r²SCAN run on orthorhombic RuTaSi [Ima2] finished: PDOS(E_F) of tantalum 5d orbitals per eV per atom of Ta = 0.84, PDOS(E_F) of ruthenium 4d orbitals per eV per atom of Ru = 0.72, PDOS(E_F) of silicon 3p orbitals per eV per atom of Si = 0.10
r²SCAN+rVV10 run on Tl4Ce3InSe8 [R-3m] finished: PDOS(E_F) of thallium 6s orbitals per eV per atom of Tl = 0.002, PDOS(E_F) of thallium 6p orbitals per eV per atom of Tl = 0.009, PDOS(E_F) of cerium 5d orbitals per eV per atom of Ce = 0.021, PDOS(E_F) of cerium 4f orbitals per eV per atom of Ce = 1.67, PDOS(E_F) of indium 5s orbitals per eV per atom of In = 0.067, PDOS(E_F) of indium 5p orbitals per eV per atom of In = 0.004
r²SCAN+rVV10 run on monoclinic ReCsH2Br8 [C2/m] finished: PDOS(E_F) of rhenium 5d orbitals per eV per atom of Re = 1.40, PDOS(E_F) of hydrogen 1s orbitals per eV per atom of H = 0.002, PDOS(E_F) of bromine 4p orbitals per eV per atom of Br = 0.23
r²SCAN run on cubic Pt2W3N [P4132] finished: PDOS(E_F) of tungsten 5d orbitals per eV per atom of W = 0.27, PDOS(E_F) of platinum 5d orbitals per eV per atom of Pt = 0.18, PDOS(E_F) of nitrogen 2p orbitals per eV per atom of N = 0.055
r²SCAN run on monoclinic Ga5Au2Sr [C2/m] finished: PDOS(E_F) of strontium 4d orbitals per eV per atom of Sr = 0.23, PDOS(E_F) of gold 5d orbitals per eV per atom of Au = 0.086, PDOS(E_F) of gallium 4s orbitals per eV per atom of Ga = 0.068, PDOS(E_F) of gallium 4p orbitals per eV per atom of Ga = 0.26
r²SCAN+rVV10 run on Ni5SnS2 [I4/mmm] finished: PDOS(E_F) of nickel 3d orbitals per eV per atom of Ni = 0.43, PDOS(E_F) of tin 5s orbitals per eV per atom of Sn = 0.011, PDOS(E_F) of tin 5p orbitals per eV per atom of Sn = 0.17, PDOS(E_F) of sulfur 3p orbitals per eV per atom of S = 0.37
r²SCAN+rVV10 run on tetragonal Bi3YLa2 [I4/mmm] finished: PDOS(E_F) of lanthanum 5d orbitals per eV per atom of La = 0.11, PDOS(E_F) of lanthanum 4f orbitals per eV per atom of La = 0.027, PDOS(E_F) of yttrium 4d orbitals per eV per atom of Y = 0.085, PDOS(E_F) of bismuth 6s orbitals per eV per atom of Bi = 0.00, PDOS(E_F) of bismuth 6p orbitals per eV per atom of Bi = 0.078
r²SCAN+rVV10 run on Sc5Se8 [C2/m] finished: PDOS(E_F) of scandium 3d orbitals per eV per atom of Sc = 0.087, PDOS(E_F) of selenium 4p orbitals per eV per atom of Se = 0.52